DFT results

## Ba4Rh6O19 in I23
r²SCAN results
remark: the magnetic order is undecided
largest atomic moment: 0.81 μB
magnetisation: 0.34 T
size of the spin polarisation at Fermi level: 100 %
lead of parallel spins over the best other order: -1 meV per magnetic atom

## Cs2Au5In8 in R-3m
r²SCAN results
formation energy: -0.3 eV per atom

## Li2MgGe3(010) slab in Cmcm
r2SCAN+rVV10 results
work function: 3.8 eV

## SmAl2C2 in P63/mmc
r²SCAN results
remark: 4f moments left out
magnetic moment: 0.0 μB per atom

## Mg5Ag2P4 in I-42m
r²SCAN results
formation energy: -0.6 eV per atom

## half-Heusler ZrPtSn
PBEsol results
density: 10.58 g/cm³
energy above competing phases: -190 meV/atom

## ferroelectric LiNbO3
DD-r2SCANH with spin-orbit coupling results
theoretical band gap: 5.7 eV
experimental value: optical gap 3.72 eV (single crystal, undoped)

## La4Sn3 in I-43d
HSE06 results
theoretical band gap: 0.0 eV

## ordered CdSiAs0.5P1.5(11-1) slab in C2
r²SCAN results
surface energy: 0.8 J/m²

## PtGa2GeS4 in P1
HSE06 results
theoretical least direct gap: 2.22 eV

## Nb2VMoSe6 in P6322
HSE06 results
theoretical least direct gap: 1.16 eV

## ErNi6Si4(30-31) slab in P-6m2, spin-paired calculation
r²SCAN results
surface energy: 1.9 J/m²